zirconium aluminum carbide Zr$_{5}$Al$_{2}$C$_{3}$ (space group C2/m, no. 12), P atom occupying a C lattice site (site 2 of 2), 1 in 9 by r²SCAN (remark: doubtful: it includes the strain energy of another functional's geometry) => substitution energy 0.04 eV
potassium tantalum niobium oxide K$_{2}$TaNbO$_{6}$ (space group Pmm2, no. 25), Zr atom occupying a Ta lattice site, 1 in 4 by GGA-PBE => substitution energy 0.79 eV
ordered Al$_{0.5}$In$_{0.5}$ (space group R$\bar{3}$m, no. 166), Si atom occupying an In lattice site, 1 in 16 by PW91 (remark: doubtful: it includes the strain energy of another functional's geometry) => substitution energy 0.51 eV
Zr$_{3}$Si$_{5}$C$_{8}$ (space group P$\bar{4}$, no. 81), Sb atom occupying a Si lattice site (site 4 of 4), 1 in 10 by LDA => substitution energy 2.28 eV
sodium lutetium sulfide NaLuS$_{2}$ (space group R$\bar{3}$m, no. 166), K atom occupying a Na lattice site, 1 in 7 by r2SCAN+SOC => substitution energy 0.15 eV
alpha-Al$_{2}$S$_{3}$ (space group P6$_{1}$, no. 169), As atom occupying a S lattice site (site 2 of 3), 1 in 18 by PBE+D3 (remark: doubtful: it includes the strain energy of another functional's geometry) => substitution energy 2.74 eV
ordered Si$_{1.5}$Ge$_{0.5}$C (space group I$\bar{4}$m2, no. 119), P atom occupying a C lattice site, 1 in 10 by MACE-MPA-0 (machine-learned potential) => substitution energy 0.98 eV
zinc indium aluminum oxide ZnInAlO$_{4}$ (space group Imma, no. 74), Cd atom occupying an In lattice site, 1 in 4 by LDA (remark: doubtful: it includes the strain energy of another functional's geometry) => substitution energy 3.02 eV
rhombohedral AlLaO$_{3}$, Sc atom occupying an Al lattice site, 1 in 8 by GGA-PBE (remark: doubtful: it includes the strain energy of another functional's geometry) => substitution energy -0.82 eV
ordered Mg$_{0.25}$Zn$_{0.75}$O (space group Amm2, no. 38), Al atom occupying a Zn lattice site (site 1 of 2), 1 in 12 by GGA-PBE => substitution energy -2.75 eV
Pt$_{4}$SSe$_{6}$Te (space group P3m1, no. 156), Cl atom occupying a Se lattice site (site 3 of 6), 1 in 24 by PBE+D3(BJ) => substitution energy 0.44 eV
SrSnO3 (space group Imma), N substituting for O (3-fold site), 1 in 24 by GGA-PBEsol (remark: doubtful: it includes the strain energy of another functional's geometry) => substitution energy 5.15 eV
In3GaP3As (space group Cm), Cd substituting for In (site 2 of 3), 1 in 12 by PBE+D3(BJ) (remark: doubtful: it includes the strain energy of another functional's geometry) => substitution energy 0.90 eV
ordered Ge$_{1.5}$Si$_{1.5}$N$_{4}$ (space group P$\bar{6}$, no. 174), S atom occupying a N lattice site (next to 1 Ge and 2 Si), 1 in 24 by r²SCAN => substitution energy 4.60 eV
ZB GaAs, Te atom occupying an As lattice site, 1 in 16 by PBE+D3 (remark: doubtful: it includes the strain energy of another functional's geometry) => substitution energy 0.79 eV
cadmium tin antimonide CdSnSb$_{2}$ (space group R3m, no. 160), P atom occupying a Sb lattice site (next to 1 Cd and 3 Sn), 1 in 14 by GGA-PBEsol => substitution energy 0.30 eV
AlNbO4 (space group Cmmm), Mo substituting for Nb, under +2% of biaxial strain in the (001) plane ({001} on the underlying tetragonal axes), 1 in 4 by GGA-PBE => substitution energy 2.67 eV
indium gallium aluminum antimonide In$_{3}$Ga$_{2}$AlSb$_{6}$ (space group P3m1, no. 156), Sn atom occupying an In lattice site (site 3 of 3), 1 in 9 by r²SCAN (remark: doubtful) => substitution energy 0.85 eV
manganese oxide MnO (space group R$\bar{3}$m, no. 166), N atom occupying an O lattice site, 1 in 14 by GGA-PBEsol => substitution energy 2.42 eV
Mo$_{3}$S$_{4}$SeTe (space group Cm, no. 8), Br atom occupying a S lattice site (site 1 of 4), 1 in 20 by PBE+D3(BJ) => substitution energy 1.66 eV
indium bromide InBr (space group Cmcm, no. 63), Pb atom occupying an In lattice site, 1 in 12 by LAK (remark: doubtful: it includes the strain energy of another functional's geometry) => substitution energy 1.35 eV
AgCu2Sn (space group P-6m2), Ge substituting for Sn, 1 in 8 by GGA-PBEsol => substitution energy 0.26 eV
lutetium tantalum oxide LuTaO$_{4}$ (space group P2/c, no. 13), Nb atom occupying a Ta lattice site, 1 in 4 by GGA-PBE (remark: doubtful) => substitution energy 0.54 eV
ordered Sc$_{0.5}$Al$_{0.5}$N (space group Cm, no. 8), Mg atom occupying a Sc lattice site (site 3 of 3), 1 in 6 by TPSS (remark: doubtful: it includes the strain energy of another functional's geometry) => substitution energy 3.34 eV
NaCl-type CrC, Nb atom occupying a Cr lattice site, 1 in 16 by GGA-PBEsol (remark: doubtful: it includes the strain energy of another functional's geometry) => substitution energy -0.52 eV
InGaAl2N4 (space group Pm), Si substituting for Ga, 1 in 4 by GGA-PBE (remark: doubtful: it includes the strain energy of another functional's geometry) => substitution energy -0.46 eV
tungsten molybdenum rhenium selenide W$_{2}$MoReSe$_{8}$ (space group Pmm2, no. 25), P atom occupying a Se lattice site (site 1 of 4), 1 in 16 by PET-OMat-S (machine-learned potential) (remark: doubtful: it includes the strain energy of another functional's geometry) => substitution energy 0.83 eV
yttrium cobalt silver antimonide Y$_{2}$CoAgSb$_{2}$ (space group R3m, no. 160), Pt atom occupying an Ag lattice site, 1 in 4 by PET-OMAD-S (machine-learned potential) => substitution energy -1.62 eV
Se (space group Pm$\bar{3}$m, no. 221), substitutional I impurity, 1 in 64 by PET-MAD-S 1.6 (machine-learned potential) => substitution energy 0.39 eV
1T-TiSe$_{2}$, Zr atom occupying a Ti lattice site, 1 in 9 by SevenNet-l3i5 (machine-learned potential) (remark: doubtful: it includes the strain energy of another functional's geometry) => substitution energy -0.40 eV
NiAs-type PtSn (space group P63/mmc), Ga substituting for Pt, 1 in 16 by GGA-PBEsol => substitution energy 1.46 eV
Pd3P2S8 (space group P-3m1), Sn substituting for P, 1 in 4 by PBE+D3(BJ) => substitution energy 1.12 eV